| Compound | Space group | Functional | Reflectivity at 450 nm [%] | Reflectivity at 550 nm [%] | Reflectivity at 633 nm [%] | Reflectivity at 650 nm [%] |
|---|---|---|---|---|---|---|
| Ba2PdAg2 | No. 12 | r²SCAN | 41 | 43 | 48 | 48 |
| Mg2PdCu2 | R-3m | r²SCAN | 51 | 66 | 74 | 76 |
| MnPt6In | No. 123 | r²SCAN | 65 | 59 | 59 | 59 |
| La2Au3As3 | P63/mcm | r2SCAN+rVV10 | 43 | 50 | 51 | 50 |
| Y2IrAgGa4 | No. 38 | r²SCAN | 45 | 51 | 51 | 51 |
| Fe3Rh4Si | No. 139 | r²SCAN | 55 | 53 | 54 | 53 |
| Y4ScPd5 | No. 123 | r²SCAN | 32 | 47 | 62 | 64 |
| Ba2Au6GaSi | No. 225 | r²SCAN | 37 | 28 | 49 | 53 |
| FeN2Se2 | No. 12 | r2SCAN+rVV10 | 34 | 26 | 36 | 37 |
| antiperovskite Mn3CuN | Pm-3m | r²SCAN | 39 | 48 | 47 | 47 |
| PdPt7Si2 | I4/mmm | r²SCAN | 53 | 56 | 62 | 63 |
| L12 Pt3Cd | - | r²SCAN | 57 | 66 | 67 | 67 |
| CaCd4 | Immm | r²SCAN | 62 | 65 | 66 | 67 |
| YNiSb2 | No. 129 | r²SCAN | 53 | 43 | 48 | 50 |
| Y2Rh12P7 | No. 147 | r²SCAN | 50 | 49 | 51 | 51 |
| Ba2Au2Sn | No. 15 | r²SCAN | 45 | 51 | 55 | 55 |
| Y4BSe2S | No. 119 | r²SCAN | 27 | 28 | 31 | 32 |
| Ni3Pt | No. 25 | r²SCAN | 64 | 68 | 71 | 72 |
| Y3Ru3Zn8 | Immm | r²SCAN | 59 | 63 | 64 | 64 |
| Pt12ZnGa3 | P4/mmm | r²SCAN | 65 | 64 | 60 | 59 |
| Mg4Pt15Al | No. 123 | r²SCAN | 66 | 65 | 61 | 61 |
| TaCuSi | No. 62 | r²SCAN | 47 | 48 | 47 | 48 |
| Rh2PdSn4 | No. 166 | r²SCAN | 53 | 49 | 50 | 51 |
| CrTe2 | No. 64 | r2SCAN+rVV10 | 42 | 36 | 33 | 33 |